Calculated properties

Crystal & Space group & Case & Functional & Remark & Result \\
\hline
LaNi₄Cu & P6̄m2, #187 & neutral La vacancy, pure-element reservoirs, 36-atom supercell & PET-OMat-S (machine-learned potential) & - & E_f 4.21 eV \\
Mg₃Pd & P6₃cm, #185 & neutral Mg antisite on the Pd site, 24-atom supercell, Pd-rich conditions & MS-PBEl & doubtful: it includes the strain energy of another functional's geometry & E_f 3.13 eV \\
Zr₃Pt₃AlGa₂ & Amm2, #38 & - & DFT-PBEsol & - & ρ_calc 10.94 g/cc; average nearest-neighbor distance 2.660 angstrom; unit cell dimension a 3.573 angstrom; b lattice parameter 12.34 angstrom; c-axis lattice parameter 7.060 angstrom; average nearest-neighbor distance around Ga (CN = 4) 2.631 angstrom \\
LaBiTe & P4/nmm & P substituting for Te, 1 in 8 & DFT-r2SCAN & - & energy of substitution 1.88 eV \\
NaGaBr₄ & Pnma, #62 & S on the Br site (site 1 of 3), 1/16 substitution & DFT (LDA) & - & total spin magnetic moment of the cell 1 μB; largest local magnetic moment (spin contribution) 0.449 μB \\
Y2AuCuSi2 & P-6m2 & (11-20) surface, 4.2 Å film & DFT-r2SCAN & - & specific surface energy 1.45 J/m^2 \\
Ga2In8AsP3Sb6 & Pm & - & DFT-r2SCAN & - & mixing enthalpy with respect to R3m GaIn₄As₂Sb₃ and R3m GaIn₄P₂Sb₃ 0.250 meV/atom \\
Cu₃Nb₂O₈ & P1̄, #2 & (001)-oriented surface, t_film = 17.3 Å & r²SCAN+D3(BJ) & not the ground state & net magnetic moment μ 0.23 μ_B/atom \\